DFT results

Within MS-B86bl, RhIn [P2₁3] (remark: doubtful: it includes the strain energy of another functional's geometry) is found to have an E_f of -0.31 eV atom⁻¹.
Ag₂ZnSiSSe₃ [Cm] (ε_biax = -2.4% in the (100) plane) was studied in r2SCAN+D3(BJ), where its calculated E_gap equals 1.10 eV.
Within mBJ, ordered YSc₀.₅In₀.₅N₂ [Cmmm] is found to have a calculated E_gap of 1.82 eV.
Within PET-OMat-S (machine-learned potential), VNi₂Al₃ [P4/mmm] is found to have a lowest optical phonon frequency at Γ (imaginary shown as negative) of 136.9 cm⁻¹.
ordered Cs₂S₀.₅Te₀.₅ [R-3m] was studied in DFT (PBEsol), where its G_H equals 4.67 GPa, its polycrystalline Young's modulus (Hill) equals 12.53 GPa, its C11 equals 18.09 GPa, its C12 equals 10.23 GPa and its C13 equals 10.61 GPa.
Within DFT (r2SCAN), SrNiP [P-6m2] (on the lattice of SrPtP) (remark: doubtful) is found to have a largest on-site spin moment of 0.224 μB.
Au₃Ag₄ [Immm] (+2.4% strain applied along the [010] axis) was studied in DFT (r2SCAN), where its a-axis length equals 2.855 Å, its unit-cell parameter b equals 4.252 Å, its lattice constant c equals 20.12 Å, its density ρ equals 13.90 g/cm3, its average nearest-neighbour interatomic distance equals 2.855 Å and its shortest bond length from Ag to its first coordination sphere equals 2.855 Å.
LuInV₂O₈ [I-4] was studied in DFT (r2SCAN), where its E_f equals -2.73 eV atom⁻¹.
InVO₄ [Cmcm] was studied in r2SCAN+D3(BJ)-ATM, where its static relative permittivity equals 8.8.
Within optB86b-vdW, RuCu₃ [Pmmm] (fixed RuIr₃ cell) is found to have a calculated E_gap of 0.00 eV.
Within DFT (r2SCAN), Mn₃Si [Pm-3n] (remark: doubtful: the run may have ended in a false, metastable or unconverged electronic or spin state) is found to have a C44 of 68.85 GPa and a largest on-site spin moment of 1.784 μB. In the lab, Mn3Si (D0_3, Fm-3m) shows an ordered moment of 0.19 μB (for Mn, 4.2 K, B/D sites).
Within DFT (r2SCAN), Ba₂Au₂Zn [Immm] is found to have a density ρ of 8.181 g/cm3, an average nearest-neighbour interatomic distance of 2.975 Å, an a-axis length of 4.372 Å, a unit-cell parameter b of 7.025 Å, a lattice constant c of 9.700 Å and an average distance from the Au site to its 2 nearest neighbors of 2.691 Å.
V2Te [P4/nmm] was studied in optB88-vdW (remark: without LO-TO splitting), where its highest-frequency Γ mode without LO–TO splitting equals 291 cm⁻¹.
Within hybrid DFT (HSE06), SrCaBiSbO₆ [R3] is found to have a calculated E_gap of 3.53 eV.
CsAgF2 [R-3m] was studied in PET-MAD-S 1.6+D3(BJ) (machine-learned potential), where its average volume per atom equals 28.9 Å3/atom.
Ti₂TaRh₃ [P4/mmm] was studied in HSEsol, where its average volume per atom equals 14.5 Å3/atom.